First-principles data

Within Meep, on r2SCAN, Re$_8$CuAl$_5$ (P4mm) is found to have an extinction ratio of the wire-grid polariser at a wavelength of 365 nm of 49.1 dB and a wire-grid polarizer transmittance at 365 nm of 58 %.

Ta$_2$VSi$_6$ (C222) (gap: HSE06, wavelength: 365, period: 100, width: 30, height: 150) was studied in Meep, on r2SCAN, where its extinction ratio of the wire-grid polariser at a wavelength of 365 nm equals 59.7 dB and its wire-grid polarizer transmittance at 365 nm equals 59 %.

Within Meep, on r2SCAN, TaGeAs (C2/m) is found to have an extinction ratio of the wire-grid polariser at a wavelength of 365 nm of 41.4 dB and a wire-grid polarizer transmittance at 365 nm of 62 %.

Within Meep, on r2SCAN with the gap of HSE06, MoRuGa2Si2 (F222) is found to have an extinction ratio of the wire-grid polariser at a wavelength of 365 nm of 34.5 dB and a wire-grid polarizer transmittance at 365 nm of 63 %.

Within Meep, on r2SCAN with the gap of HSE06, Zr$_2$Ru$_3$SbAs (R3m) (gap: HSE06, wavelength: 365, period: 100, width: 30, height: 150) is found to have an extinction ratio of the wire-grid polariser at a wavelength of 365 nm of 52.7 dB and a wire-grid polarizer transmittance at 365 nm of 59 %.

Within Meep, on r2SCAN, ScIr$_3$H (Pm$\bar{3}$m) is found to have an extinction ratio of the wire-grid polariser at a wavelength of 365 nm of 43.8 dB and a wire-grid polarizer transmittance at 365 nm of 63 %.

Within Meep, on r2SCAN with the gap of HSE06, ordered Hf$_{0.75}$Ti$_{0.25}$NiGe (P$\bar{4}$3m) (gap: HSE06, wavelength: 365, period: 100, width: 30, height: 130) is found to have an extinction ratio of the wire-grid polariser at a wavelength of 365 nm of 52.7 dB and a wire-grid polarizer transmittance at 365 nm of 63 %.

Within Meep, on r2SCAN with the gap of HSE06, RuGaAl (Fdd2) is found to have an extinction ratio of the wire-grid polariser at a wavelength of 365 nm of 45.4 dB and a wire-grid polarizer transmittance at 365 nm of 61 %.

Within Meep, on r2SCAN, ordered Ca$_2$Ge$_{0.5}$Si$_{0.5}$ (Cmmm) is found to have an extinction ratio of the wire-grid polariser at a wavelength of 365 nm of 13.4 dB and a wire-grid polarizer transmittance at 365 nm of 58 %.

Within Meep, on r2SCAN, CaBi$_6$S$_4$ (P$\bar{3}$m1) is found to have an extinction ratio of the wire-grid polariser at a wavelength of 365 nm of 46.0 dB and a wire-grid polarizer transmittance at 365 nm of 61 %.

Within Meep, on r2SCAN+rVV10, Rh$_2$Te$_5$ (P$\bar{1}$) (gap: HSE06, wavelength: 365, period: 100, width: 30, height: 150) is found to have an extinction ratio of the wire-grid polariser at a wavelength of 365 nm of 37.5 dB and a wire-grid polarizer transmittance at 365 nm of 65 %.

NaCl-type lanthanum phosphide was studied in Meep, on r2SCAN with the gap of HSE06, where its extinction ratio of the wire-grid polariser at a wavelength of 365 nm equals 20.6 dB and its wire-grid polarizer transmittance at 365 nm equals 70 %.

AgCuO$_2$ (C2/m) (gap: HSE06, wavelength: 365, period: 100, width: 30, height: 150) was studied in Meep, on r2SCAN with the gap of HSE06, where its extinction ratio of the wire-grid polariser at a wavelength of 365 nm equals 18.2 dB and its wire-grid polarizer transmittance at 365 nm equals 69 %.

Ag$_3$PbGe$_2$Si$_2$P$_6$ (Fmm2) was studied in Meep, on r2SCAN with the gap of HSE06, where its extinction ratio of the wire-grid polariser at a wavelength of 365 nm equals 65.3 dB and its wire-grid polarizer transmittance at 365 nm equals 58 %.

LiScRhSb (F-43m) (gap: HSE06, wavelength: 365, period: 100, width: 30, height: 150) was studied in Meep, on PBEsol with the gap of HSE06, where its extinction ratio of the wire-grid polariser at a wavelength of 365 nm equals 42.6 dB and its wire-grid polarizer transmittance at 365 nm equals 61 %.

TmGeO (R$\bar{3}$m) (gap: G0W0, wavelength: 365, period: 100, width: 30, height: 150) was studied in Meep, on r2SCAN with the gap of G₀W₀@r2SCAN, where its extinction ratio of the wire-grid polariser at a wavelength of 365 nm equals 23.9 dB and its wire-grid polarizer transmittance at 365 nm equals 66 %.

Within Meep, on r2SCAN, HfZrC (C2/m) is found to have an extinction ratio of the wire-grid polariser at a wavelength of 365 nm of 22.0 dB and a wire-grid polarizer transmittance at 365 nm of 67 %.

Within Meep, on r2SCAN with the gap of G₀W₀@r2SCAN, ScHf$_2$Ir$_2$PtBiSb$_2$ (Imm2) (gap: G0W0, wavelength: 365, period: 100, width: 30, height: 150) is found to have an extinction ratio of the wire-grid polariser at a wavelength of 365 nm of 54.2 dB and a wire-grid polarizer transmittance at 365 nm of 59 %.

Within Meep, on r2SCAN+U with the gap of HSE06, WO$_2$ (tungsten dioxide) (P2$_1$/c) is found to have an extinction ratio of the wire-grid polariser at a wavelength of 365 nm of 9.8 dB and a wire-grid polarizer transmittance at 365 nm of 79 %.

TbPdSn (Pnma) was studied in Meep, on r2SCAN, where its extinction ratio of the wire-grid polariser at a wavelength of 365 nm equals 24.0 dB and its wire-grid polarizer transmittance at 365 nm equals 66 %.

Within Meep, on r2SCAN+U with the gap of HSE06, Ag$_2$CuO$_4$ (P$\bar{1}$) is found to have an extinction ratio of the wire-grid polariser at a wavelength of 365 nm of 19.6 dB and a wire-grid polarizer transmittance at 365 nm of 69 %.

ScHf$_4$Ir$_3$Pt$_2$Sn$_2$Bi$_2$Te (Imm2) was studied in Meep, on r2SCAN with the gap of HSE06, where its extinction ratio of the wire-grid polariser at a wavelength of 365 nm equals 65.4 dB and its wire-grid polarizer transmittance at 365 nm equals 58 %.

YGaGe (Cmcm) was studied in Meep, on r2SCAN, where its extinction ratio of the wire-grid polariser at a wavelength of 365 nm equals 31.9 dB and its wire-grid polarizer transmittance at 365 nm equals 68 %.

ScOsGe (P$\bar{6}$2m) (gap: HSE06, wavelength: 365, period: 100, width: 30, height: 150) was studied in Meep, on PBEsol, where its extinction ratio of the wire-grid polariser at a wavelength of 365 nm equals 41.1 dB and its wire-grid polarizer transmittance at 365 nm equals 64 %.